First-principles data

* low-cristobalite SiO₂(101) carrying 4.9 single silanol (≡Si–OH) sites per nm², etch step (*O)3Sn(OH) + HF(g) + H2O(g) → (*O)3SnF + H2O(g) + H2O(g) (HF replacing OH, with H2O as the proton's relay; Sn in place of the reacting Si atom), 1.63 nm² cell: r²SCAN+rVV10 (remark: the saddle covers only a later part of the step; charges from the smooth valence density) Bader effective charge of the reacting Sn atom at the reaction's saddle point 2.56 e, Bader effective charge of the reacting F atom at the reaction's saddle point -0.71 e
* SnF₄(001), ligand transfer F* + TiCl4 → Cl* + TiFCl3, which hands Cl to a top Sn atom (originally bonded to 6 F), 1.65 nm² cell: r²SCAN+rVV10 atomic charge of the reacting Sn atom at the transition state from Bader analysis 2.83 e, atomic charge of the reacting F atom at the transition state from Bader analysis -0.72 e, atomic charge of the reacting Ti atom at the transition state from Bader analysis 2.07 e, atomic charge of the reacting Cl atom at the transition state from Bader analysis -0.56 e